Computed values

We ran rev-vdW-DF2 on r²SCAN+rVV10 geometries on the reaction Sr-O + HF → Sr-F + H-O of one molecule with one Sr-O bond in vitreous SrTiO3 (for cleavage of one typical Sr–O bond of length 2.65 Å, Sr center bound to 7 O, departing O bound to 1 Ti and 3 Sr, angles at O of 101°, 116° and 125° to the bond) (remark: the same calculation in r2SCAN+rVV10 missed its lab check on reaction energies; a learned potential made the glass; other bonds change too; the search is unsure in glasses with a metal; the molecule falls apart with no barrier) and found that its ΔE_rxn (vs. free molecule + empty glass, negative = favourable) is -0.77 eV.
We ran RPBE//rev-vdW-DF2 on the reaction Al(C2H5)* → Al* + C2H5* on Al-terminated Al3Ti(110) precovered with 10.7 C per nm² (1.4 nm² cell) (remark: this method puts whole depositions too far uphill; the surface itself rearranges; the layer rearranges into a lower form than its reference; the layer has a lower arrangement that the search missed; may include a further rebuilding of the surface) and found that its ΔE_rxn (species adsorbed separately) is 0.00 eV.
When the reaction Cl* + H* → HCl(g) (recombinative desorption) at two top atoms that face each other across a trough (Al-Cl and As-H) on (110) surface of AlAs, otherwise clean (computational cell spanning 1.36 nm^2) is calculated with HSE06-D3(BJ)//r²SCAN+rVV10 (remark: not checked against measurements), the reaction energy ΔE with the products at infinite separation is 1.53 eV.
We ran optB88-vdW//rev-vdW-DF2 on the reaction Si2H6* → 2 SiH3* on Ni-terminated δ-Ni2Si(100) (axes b < a < c) precovered with 2.9 CH2CHCH2 per nm² (1.05 nm² cell) (remark: not checked against measurements; the layer rearranges into a higher form than its reference, and a lower one may exist; it may split as it lands) and found that its ΔE_rxn (species adsorbed separately) is -0.60 eV.
We ran r²SCAN+rVV10//rev-vdW-DF2 on the reaction Al(N(CH3)2)(Cp)* → Al(N(CH3)2)* + (Cp)* on Al/Cu-terminated θ-CuAl2(101) (remark: this method puts whole depositions too far uphill) and found that its ΔE_rxn (species adsorbed separately) is 0.13 eV.
When the etch step (*C)2(*CH)CH + H2O2(g) → (*C)2CH(OH) + *CH(OH) (H2O2 breaking the C-C dimer bond) on H-terminated diamond(100)-(2×1) with one H per dimer atom (in-plane supercell area: 1.01 nm2) is calculated with RPBE//r²SCAN+rVV10 (remark: not checked against measurements), the ΔE_rxn (separated reactants → product) is 0.96 eV and the minimum ΔE_rxn over the sites sampled (separated reactants → product) is 0.63 eV.
When the reaction O-H* + (O)2Zr(NEtMe)2* → (O)3Zr(NEtMe)* + HNEtMe (later ligand exchange; following O-H* + Zr(NEtMe)4 → O-Zr(NEtMe)3* + HNEtMe and then O-H* + O-Zr(NEtMe)3* → (O)2Zr(NEtMe)2* + HNEtMe; the grafted Zr is bonded to two O of the surface) on a-SiO2 at a surface coverage of 4.1 OH/nm² (computational cell spanning 1.45 nm^2) is calculated with RPBE//r²SCAN+rVV10 (remark: not checked against measurements; one patch of a glass that a learned potential made), the ΔE_r (to separated products, best site found) is -0.48 eV.
We ran RPBE//rev-vdW-DF2 on the conversion of cyclo[C(CF3)CHC(CF3)OSiO]* into SiOC(CF3)(CHC(CF3)(O))* on iridium(111) (remark: not checked against measurements) and found that its ΔE_rxn (species adsorbed separately) is 0.61 eV.
We ran RPBE//rev-vdW-DF2 on Al(CH3)BrCl* dissociation to Al(CH3)Br* + Cl* on the (110) face of Al-terminated D0₂₃ (ZrAl3-type) ZrAl3 (remark: this method puts whole depositions too far uphill) and found that its ΔE_rxn (species adsorbed separately) is -0.08 eV.
When the reaction O-H* + O-SnMe3* → (O)2SnMe2* + CH4 (later ligand exchange; following O-H* + SnMe4 → O-SnMe3* + CH4; the grafted Sn is bonded to one O of the surface) on hydroxylated rutile SnO2(110), with 4.7 terminal OH and 4.7 bridging OH per nm² (1.29 nm² cell) is calculated with HSE06-D3(BJ)//r²SCAN+rVV10 (remark: not checked against measurements; sensitive to the slab's thickness), the reaction energy with products at infinite separation is -0.08 eV, the energy of reaction to the adsorbed products (desorption not included) is -0.25 eV and the energy of desorption of the gaseous product is 0.17 eV.
When dissociation of adsorbed cyclo[CH2CH2CH2CHCH] into adsorbed cyclo[CH2CH2CHCHCH] and adsorbed H on the Ni/Si-terminated NiSi(010) slab (axis convention b < a < c) is calculated with rev-vdW-DF2 (remark: not checked against measurements), the ΔE_rxn (species adsorbed separately) is 0.30 eV.
We ran RPBE//rev-vdW-DF2 on the reaction Cu(hfac)(vtms)* → Cu(vtms)* + hfac* on Al/Cu-terminated η2-CuAl(001) (axes b < c < a) (hfac: hexafluoroacetylacetonate, vtms: vinyltrimethylsilane, SiC5H12) (remark: this method puts whole depositions too far uphill) and found that its ΔE_rxn (species adsorbed separately) is -0.62 eV.
When dissociation of adsorbed cyclo[CH2CH2CH2CH2CH2CH2] into cyclo[CH2CH2CH2CH2CH2CH]* and H* on Si/Ti-terminated Ti5Si3(0001) is calculated with RPBE//rev-vdW-DF2 (remark: not checked against measurements; the program warned about an electronic state), the ΔE_rxn (species adsorbed separately) is -1.23 eV.
We ran r²SCAN on r²SCAN+rVV10 geometries on the reaction B-O + HBr → B-Br + H-O of one molecule with one B-O bond in BPSG with an atomic ratio B:P:Si = 3:2:14 (modeled as Si28B6P4O75) (lowest identified by screening such bonds) (remark: the same calculation in r2SCAN+rVV10 missed its lab check on reaction energies; the glass is a bond-switching model; the attacked bond doesn't fully break) and found that its ΔE_rxn (vs. free molecule + empty glass, negative = favourable) is 0.03 eV.
We ran optB88-vdW//rev-vdW-DF2 on the reaction Ru(C2H5)Cp(CO)2* + O* → Ru(C2H5)(CO)2* + cyclo[CH(O)CHCHCHCH]* on Ru(10-11) (remark: this method puts whole depositions too far uphill) and found that its ΔE_rxn (species adsorbed separately) is -0.27 eV.
When the reaction Si-O + CH3OH → Si-OCH3 + H-O of one molecule with one Si-O bond in organosilicate glass (SiCOH) with CH2 as a quarter of its bridges (modelled as Si32C16O48H32) (at one 1.64 Å bond picked for a low product, with the attacked Si bonded to 3 O and 1 C, and the leaving O to 2 Si at an angle of 135° to the bond) is calculated with r²SCAN+rVV10 (remark: this method missed its lab check on reaction energies; the glass is a bond-switching model), the ΔE_rxn (vs. free molecule + empty glass, negative = favourable) is -0.27 eV.
When the RuF2 + H → RuF + HF reaction with all species adsorbed on Al/Ru-terminated RuAl(110) is calculated with rev-vdW-DF2 (remark: this method puts whole depositions too far uphill), the ΔE_rxn (species adsorbed separately) is 1.12 eV.
We ran RPBE//rev-vdW-DF2 on the reaction Pt(CH3)2(cod)* + O* → Pt(CH2)(CH3)(cod)* + OH* on Pt(111) (cod: 1,5-cyclooctadiene) (remark: this method puts whole depositions too far uphill; an adsorbate's ring lies on the surface, and has nearly left its metal) and found that its ΔE_rxn (species adsorbed separately) is 0.01 eV.
When the reaction B-C + HBr → B-Br + H-C of one molecule with one B-C bond in amorphous SiBCN containing 8 atomic percent hydrogen (modeled as Si28B24N54C8H10) (cleavage of one 1.63 Å bond selected for a low-lying TS, attacked B coordinated to 2 N and 1 C, departing C to 3 B and 1 Si at 99°, 117° and 120° relative to the cleaved bond) is calculated with r²SCAN+rVV10 (remark: this method missed its lab check on reaction energies; the glass is a bond-switching model; this glass's gap and easiest reactions may be those of defects; the molecule splits at another bond first), the ΔE_rxn (vs. free molecule + empty glass, negative = favourable) is 0.99 eV.
When the reaction Si-N + HCl → Si-Cl + H-N of one molecule with one Si-N bond in hydrogenated amorphous silicon carbonitride (SiCN:H) with 21% H (modelled as Si46N32C26H28) (at one 1.79 Å bond picked for a low product, with the attacked Si bonded to 1 H and 3 N, and the leaving N to 3 Si at angles of 89° and 120° to the bond) is calculated with r²SCAN+rVV10 (remark: this method missed its lab check on reaction energies; the glass is a bond-switching model; this glass's gap and easiest reactions may be those of defects), the ΔE_rxn (vs. free molecule + empty glass, negative = favourable) is -1.50 eV.
When N2O(ads) → NO(ads) + N(ads) on Rh(111) with 1.3 nm⁻² of preadsorbed hexafluoroacetylacetonate (1.57 nm² cell, hfac: hexafluoroacetylacetonate) is calculated with optB88-vdW//rev-vdW-DF2 (remark: not checked against measurements), the ΔE_rxn (species adsorbed separately) is -1.82 eV.
We ran rev-vdW-DF2 on transfer of CH3O from adsorbed Hf(CH3O) to the Hf/N-terminated HfN(100) surface, leaving Hf* (remark: this method puts whole depositions too far uphill) and found that its ΔE_rxn (species adsorbed separately) is 0.83 eV.
When the etch step (*Ge)GeF3 → *GeF + GeF2(g) (GeF2 leaving; once the site has reacted with 2 HF) on Ge(100)-(2×1):H with one H per dimer atom (lateral cell size: 1.28 nm²) is calculated with RPBE//r²SCAN+rVV10 (remark: r2SCAN+rVV10 missed its lab check on desorption; may include the relief of strain in an etched pit), the reaction energy ΔE with the products at infinite separation is 0.17 eV.
We ran HSE06-D3(BJ)//r²SCAN+rVV10 on the reaction Ga(CH3)3(g) → Ga(CH3)2* + CH3* (dissociative adsorption; Ga(CH3)2 goes to the N atom and CH3 to the Ga atom) at two bonded surface atoms (bare Ga and bare N) on clean (110) face of GaAs (1.35 nm² simulation cell) (remark: not checked against measurements) and found that its reaction energy ΔE, separated reactants → product is -2.00 eV.
When the loss of one I atom from adsorbed SiClI2 to the Co/Si-terminated CoSi2(110) surface, leaving SiClI* and I* is calculated with optB88-vdW//rev-vdW-DF2 (remark: not checked against measurements), the ΔE_rxn (species adsorbed separately) is -0.19 eV.
We ran RPBE//rev-vdW-DF2 on the dissociation of adsorbed cyclo[C(CH3)(SiCl2)CHCHCHCH] into adsorbed methylcyclopentadienyl (MeCp) and adsorbed SiCl2 on the Sc/Si-terminated (010) surface of ScSi, with lattice axes c < a < b (remark: not checked against measurements) and found that its ΔE_rxn (species adsorbed separately) is -1.52 eV.
We ran HSE06-D3(BJ)//r²SCAN+rVV10 with a CCSD(T) cluster correction on the etch step (*N)SiF3 + HF(g) + HF(g) → *NH + HF(g) + SiF4(g) (HF breaking the last Si-N back bond, with a second HF as the proton's relay; once the site has reacted with 2 HF; the site also has a dative bond to *NH2) on a-Si3N4 surface model with 4.3 NH2 sites and 4.3 NH sites per nm² (Si site with initial bond lengths Si–F 1.61, 1.61 and 1.63 Å, Si–N 1.73 and 2.15 Å, cleavage of the 1.73 Å bond, 1.16 nm² surface cell) (remark: not checked against measurements; its edge-sharing tetrahedra may be unusually reactive; one patch of a glass that a learned potential made; one site of one small amorphous model; the surface is metastable, as it has a lower form) and found that its ΔE (separated reactants → separated products) is -0.51 eV.
When the reaction Hf-N + H2 → Hf-H + H-N of one molecule with one Hf-N bond in vitreous Hf2Si2O5N2 (one typical bond, r = 2.41 Å, θ(Hf–N–X) = 90°/97°/129°, nearest neighbors of attacked Hf: 5 O and 3 N, of leaving N: 2 Si and 2 Hf) is calculated with rev-vdW-DF2 on r²SCAN+rVV10 geometries (remark: the same calculation in r2SCAN+rVV10 missed its lab check on reaction energies; a learned potential made the glass; other bonds change too; the search is unsure in glasses with a metal; the attacked bond doesn't fully break; the search may have missed a lower form; the product is barely a minimum), the ΔE_rxn (vs. free molecule + empty glass, negative = favourable) is 2.42 eV.
When the reaction Br* + H* → HBr (ligand's removal by adsorbed hydrogen; following HBr → Br* + H*) on clean Co(0001) (0.84 nm² simulation cell) is calculated with r²SCAN+rVV10 (remark: not checked against measurements), the reaction energy with products at infinite separation is 2.57 eV, the energy of reaction to the adsorbed products (desorption not included) is 2.20 eV and the energy of desorption of the gaseous product is 0.37 eV.
We ran rev-vdW-DF2//r²SCAN+rVV10 on the etch step *PH2 + *PH → *P + PH3(g) (PH3 forming from PH2 and a neighbouring PH; once the site has reacted with 3 HBr) on clean InP(110) (in-plane supercell area: 1.47 nm2) (remark: not checked against measurements; other bonds change too; the initial surface may have a lower form; the reference surface relaxed to a lower form) and found that its ΔE_rxn (to separated products) is 1.51 eV and its ΔE_rxn (separated products, best site found) is 0.88 eV.
When the reaction H2S(g) → SH* + H* (dissociative adsorption) at two atoms of one trimer (bare As and bare As) on clean (2×2)-reconstructed GaAs(111)B surface (1.66 nm² simulation cell) is calculated with HSE06-D3(BJ)//r²SCAN+rVV10 (remark: not checked against measurements; other bonds change too), the reaction energy ΔE, separated reactants → product is 1.28 eV.
We ran r²SCAN+rVV10 on the ligand transfer F* + CCl4 → Cl* + CFCl3, which hands Cl to a top Ga atom (originally bonded to 3 F and 2 O) on fluorinated β-Ga2O3(010) with 11.6×10¹⁴ F/cm² (in-plane supercell area: 1.37 nm2) (remark: not checked against measurements; the ligand ends on another atom; the surface is metastable, as it has a lower form) and found that its reaction energy from the most strongly bound state found to the separated products is 0.66 eV.